Calculations on the (0 1 0) face of monoclinic La3NPBi in No. 11 (8.6 Å slab) with r2SCAN+SOC yield a VBM depth below vacuum of 2.82 eV.
Calculations on the (11-20) face of rhombohedral Mg2Cd3S4Te in No. 160 (6.3 Å slab) with PBEsol yield a VBM depth below vacuum of 5.74 eV.
With HLE16, we obtain for the (11-20) face of trigonal Rb2LiAlF6 in No. 164 (11.7 Å slab) a VBM depth below vacuum of 9.06 eV.
Calculations on the (1 0 0) face of tetragonal In4GaAs4Sb in No. 119 (4.3 Å slab) with LDA yield a VBM depth below vacuum of 4.89 eV.
With r2SCAN+D3(BJ), we obtain for a 2D form of CdCl2-type nickel dioxide (thickness of 4 layers) a VBM depth below vacuum of 8.52 eV.
With PBEsol, we obtain for the (11-20) face of hexagonal holmium(III) oxide (5.4 Å slab) (remark: not the ground state) a VBM depth below vacuum of 3.21 eV.
Calculations on the (0 0 1) face of triclinic Y6NiBr10 in No. 2 (8.3 Å slab) with PBEsol+U yield a VBM depth below vacuum of 3.95 eV.
Calculations on a sheet of YFBr2 in P63/mmc (3 layers) with HSE06+D3 yield a VBM depth below vacuum of 8.33 eV.
With HISS, we obtain for a (11-20)-cut slab of Ga3AlPSb3 (~8 Å thick, indexed on the ordered crystal's axes, outermost Sb replaced by Bi) a VBM depth below vacuum of 4.99 eV.
With PBEsol, we obtain for the (1 0 0) face of orthorhombic Pb3S2Se in No. 71 (8.4 Å slab) a VBM depth below vacuum of 4.63 eV.
Calculations on the (11-20) face of hexagonal CsY2TlSe4 in No. 187 (4.1 Å slab) with r2SCAN yield a VBM depth below vacuum of 5.41 eV.
With LDA, we obtain for a (11-20)-cut slab of RbNaTlBi (~11 Å thick, indexed on the ordered crystal's axes, outermost Na replaced by In) a VBM depth below vacuum of 3.68 eV.